Calculated properties

compound	space group	case	theory	remark	result
aqueous cleavage of the Si-O bond of SiH2(SiH3)-OH (a cluster model of silicon) by OH⁻	-	3 additional explicit water molecules, 1 M etchant, associative mechanism	LC-ωPBE-D3(BJ)/SMD//B3LYP-D4	this method missed its lab check	Gibbs free energy barrier at 25 °C (largest rise from the reactants or any preceding minimum) 51.7 kJ mol⁻¹; log10(k_Eyring/s⁻¹) per bond at 25 °C with 1 mol/L etchant 3.7
m-zirconia	-	niobium-on-zirconium substitution (Nb_Zr), charge -1, spin 1, about C1 symmetry, nucleus: O with 3 Zr at 2.15 to 2.22 Å and 1 Nb at 2.28 Å, 2.28 Å from the atom with the most spin	r2SCAN on HSE06 geometries	in a test radical the isotropic part was over 25% off the all-electron value	a_iso(¹⁷O) -1.64 MHz; axial component of the ¹⁷O hyperfine tensor, (A∥ − A_iso)/2 1.37 MHz
α-quartz SiO2	P3221	vacancy of Si next to interstitial H, net spin 1 μB at charge 0 and 0 μB at charge -1, in a metastable form at charge -1	HISS	-	ΔQ in the one-dimensional configuration coordinate diagram (0/-1) 6.95 amu^½ Å; maximum ionic displacement between the 0 and -1 charge states 1.05 Å
amorphous mixed oxide of indium, gallium and zinc in the atomic proportions 2:1:3	-	O atom (bonded to 1 In, 1 Ga and 2 Zn; 3.93 Å from the defect) at interstitial H (charge +1; as a hydroxyl; nearest metals Zn at 2.5 Å, Zn at 2.5 Å, Zn at 2.6 Å, In at 2.7 Å and In at 3.2 Å)	LAK on r2SCAN geometries	such values missed their lab check; a learned potential made the glass; includes a lasting rearrangement of the glass	nuclear quadrupole coupling constant C_Q of ¹⁷O 3.14 MHz
HfSiO4	I41/amd	Al on Si's site next to F on O's site, charge -1, spin 1/2, about Cs symmetry, nucleus: O with 1 Si at 1.60 Å and 2 Hf at 2.18 to 2.19 Å, 2.18 Å from the atom with the most spin, mean of 2 alike	PBEsol on HSE06 geometries	this charge is never the stable one	a_iso(¹⁷O) 5.82 MHz; axial component of the ¹⁷O hyperfine tensor, (A∥ − A_iso)/2 -0.68 MHz; N↑ − N↓ in the atom's Voronoi cell 0.032 electrons
V_Mo in the near-interface region of amorphous HfO2 on a MoS2 monolayer	-	3.0 Å deep in single-layer MoS2 (interface 1), S-coordinated site, CN = 6	HSE06+D3(BJ)	one site in one model; the carrier is trapped on other atoms nearby	spin-only total magnetic moment of the supercell, charge state +3 1 μB; d_min(S–S) across the vacancy, q = +3 2.08 Å; highest Hirshfeld atomic spin density, on Mo, q = +3 0.38 μB
wurtzite BeO	P63mc	B on Be's site next to B on Be's site, charge -2, atom: B with 2 O at 1.44 to 1.60 Å, 1 B at 1.53 Å and 1 Be at 2.09 Å, part of the defect	HSE06 ΔSCF on r2SCAN geometries	such values missed their lab check, which had only other elements	B 1s core-level binding energy shift relative to substitutional B on the Be site in charge state +1 -6.11 eV
alpha-Al2O3	R-3c	Ca on Al's site next to interstitial H, charge -1, spin 1/2, about C1 symmetry, nucleus: O with 3 Al at 1.81 to 1.93 Å, 1 H at 1.98 Å and 1 Ca at 2.08 Å, 1.98 Å from the atom with the most spin	r2SCAN on HSE06 geometries	this charge is never the stable one; in a test radical the isotropic part was over 25% off the all-electron value	a_iso(¹⁷O) -55.4 MHz; axial component of the ¹⁷O hyperfine tensor, (A∥ − A_iso)/2 -9.79 MHz
Ti-for-Al substitution at the CSL interface of Al3Sc(111) and WC-type TaN(0001) (N-terminated)	-	solute coverage 1 atom per 0.87 nm², 1:4 coincidence cell, 0° rotation, TaN strained -1.6% and -1.6%	DFT-r2SCAN	not checked against measurements; an idealized interface, with no sites tried inside the TaN; a lower, rearranged form isn't counted; may not be fully relaxed; the conductor would break within itself first; the fracture surfaces are metastable	E_seg at the TaN fracture surface vs. a bulk Al3Sc substitutional site (negative = bound) -3.78 eV
amorphous indium zinc oxide with an atomic In:Zn ratio of 5:1	-	O atom (bonded to 4 In at 2.10 to 2.41 Å), defect-free quenched configuration #7	r2SCAN with semicore states	such values missed their lab check; a learned potential made the glass; the sign means little, as η is near 1	nuclear quadrupole coupling constant C_Q of ¹⁷O 3.15 MHz
cubic scandium oxide	-	magnesium–zirconium complex (Mg_Sc–Zr_Sc), most favourable atomic arrangement for each defect charge	DFT-HSE06	the pair may not be bound; not checked against measurements	E_f(strained) − E_f(unstrained) for q = -2 at EF = E_VBM, hydrostatic ΔV/V0 = -1.5% 95 meV; E_f(strained) − E_f(unstrained) for q = -2 at EF = E_VBM, hydrostatic ΔV/V0 = +1.5% -100 meV; ΔEf at -2% biaxial strain in the (001) plane, lowest-energy defect orientation, q = -2, EF = E_VBM 3 meV; ΔEf at +2% biaxial strain in the (001) plane, lowest-energy defect orientation, q = -2, EF = E_VBM -340 meV; strain-induced shift in formation energy for the lowest-energy defect orientation, uniaxial stress along [110], -1% strain, q = -2, EF = E_VBM -23 meV; strain-induced shift in formation energy for the lowest-energy defect orientation, uniaxial stress along [110], +1% strain, q = -2, EF = E_VBM -81 meV
Ba-doped polar orthorhombic ZrO2 (Pca2₁) with Ba on 6.25% of cation sites and charge-compensating vacancies on 3.12% of O sites	-	on a (001) polar-phase template at -2% epitaxial strain, in its own energetically favored orientation, one Zr30Ba2O62 quasirandom configuration	HSE06 on r2SCAN+rVV10 geometries	not checked against measurements	energy above the polar Pca2_1 film -20.9 meV per formula unit
SnO2 (P42/mnm) with V on 4.17% of the Sn sites (1.1×10²¹ cm⁻³)	-	periodic array of neutral dopants, at the undoped r2SCAN lattice, no spin-orbit coupling	TASK on r2SCAN geometries	not checked against measurements	conduction band velocity renormalization v/v_undoped at the nominal Fermi level for one electron per dopant (corrected for Brillouin-zone folding) 0.83; conduction-band unfolding weight at the nominal Fermi energy for one electron per impurity 86 %; V character of the conduction band at the Fermi level corresponding to one electron per dopant 5.1 %; projection of the pristine host conduction band onto the atom the dopant replaces, at the Fermi energy assuming one electron per dopant 2.3 %
rearranged form of amorphous HfO2 with F, after replacing 2.5 O per nm² by 2 F each	-	reaction O(surface) + 2 HF(g) → 2 F(surface) + H2O(g), 1.20 nm² cell	rev-vdW-DF2//r2SCAN+rVV10	not checked against measurements; a rebuilt layer, which a real surface needn't reach; one patch of a glass that a learned potential made; the slab may be too thin	mean energy change of the reaction on going from 1.7 nm⁻² to this coverage -1.20 eV
AlN(10-10), with one NH2 on each top Al and one H on each top N	-	band of the bend of NH bonded to three Al (4 modes per cell) at the reacting site before the step N-H* + HfCl4 → N-HfCl3* + HCl, 0.9 nm² cell	rev-vdW-DF2	not checked against measurements	IR intensity per cell with the field normal to the surface 1.2 km/mol
H interstitial in 3:2:1 (In:Ga:Zn) amorphous In-Ga-Zn oxide	-	sample-averaged	r2SCAN + transition-state theory	a learned potential made the glass; the activation energy is too high, to judge by measurements	common logarithm of the defect's effective diffusion coefficient in cm² s⁻¹, 100 °C, EF = EC, trapping at charge -1 included -16.3
F⁻-induced Si–O bond scission in Si(CH3)(OH)2–OSiH3 (low-k SiCOH cluster model) in aqueous solution	-	etchant at 1 mol/L, no additional explicit waters, associative path	B3LYP-D4/C-PCM	this method missed its lab check; with so few waters the barrier may be far off	Gibbs energy change at 25 °C on going from the structure at the foot of the ωB97M-V barrier to the one at its top 52.8 kJ mol⁻¹
HNMe2 adsorbed on bare β-Si3N4(10-10)	-	adsorbed as the whole molecule, 0.76 per square nanometre	ωB97M-V//r2SCAN+rVV10	not checked against measurements; a bond of the surface opens	binding energy to the surface (negative if bound) -2.88 eV
Er-doped polar orthorhombic Hf0.5Zr0.5O2 (Pca2₁) with Er on 6.25% of cation sites and charge-compensating vacancies on 1.56% of O sites	-	(111)-oriented film at 0% biaxial strain, single Hf15Zr15Er2O63 special quasirandom structure, lowest unconstrained polarization-switching path found for 32 formula units	HSE06 on r2SCAN+rVV10 geometries	4f levels left out	computed band gap (at the transition state) 5.36 eV
sphalerite-structure GaN:(Mg,Sn) with 16.7 at.% Mg and 16.7 at.% Sn relative to all cations	-	0 GPa, Ga32Mg8Sn8N48 quasirandom supercell, single configuration	r2SCAN+rVV10	-	effective coordination number of Ga 4.0; average bond length lav of Ga 1.954 Å; effective coordination number of Sn 4.0; average bond length lav of Sn 2.058 Å; effective coordination number of Mg 4.0; average bond length lav of Mg 2.053 Å
clean Ge(111) 2×2 surface with Ge adatoms	-	reaction AsCl3(g) → AsCl2* + Cl* (dissociative adsorption; AsCl2 goes to the Ge rest atom and Cl to the Ge adatom) at an adatom and the nearest rest atom (bare Ge and bare Ge), in-plane supercell area 1.66 nm²	r2SCAN+rVV10	this method missed its lab check on barriers; no saddle was found; the barrier from the intact adsorbed state is unknown	barrier height with respect to the start of the path 0.00 eV
C vacancy near the 4H-SiC/nitrided SiO2 interface, polar faces	-	0.8 Å into the 4H-SiC from interface 2, the C face, (000-1), of 4H-SiC against nitrided SiO2, at a site bonded to 1 O + 3 Si	DFT-HSE06	one site in one model	spin-only total magnetic moment of the supercell, charge state +1 1 μB; shortest O-Si internuclear distance across the vacancy with the defect in charge state +1 1.68 Å; highest Hirshfeld atomic spin density, on Si, q = +1 0.26 μB
amorphous Ru72B28 with one added Hf atom	-	relaxation started from the biggest holes in the network, averaged over sites	RPBE on r2SCAN geometries	not checked against measurements; a learned potential made the glass	insertion energy relative to bulk Hf -0.60 eV; transition-state solution energy for the easiest hop, relative to bulk hafnium 1.25 eV
reaction AlH3(N(CH3)3)* → AlH3* + N(CH3)3* on Mo(110) carrying 8.0 preadsorbed Cl per nm²	-	slab cell with a surface area of 1.12 nm²	harmonic transition-state theory on optB88-vdW//rev-vdW-DF2	the same calculation in rev-vdW-DF2 missed its lab check on clean surfaces' barriers; the layer rearranges into a higher form than its reference, and a lower one may exist; it may split as it lands; the barrier may be too high, as the path starts above the reactants' lowest state; only an estimate, as no saddle converged; may be too fast, as any rise to the separated fragments isn't counted	base-10 logarithm of the forward reaction rate constant in s⁻¹ at 200 °C -8.3; base-10 logarithm of the forward reaction rate constant in s⁻¹ at 300 °C -4.3; base-10 logarithm of the forward reaction rate constant in s⁻¹ at 400 °C -1.4